DFT results

| crystal | symmetry | theory | formation energy from the elements [eV per atom] |
|---|---|---|---|
| La₃CuO₂S₃ | #62 | PBE+D3 | -2.5 |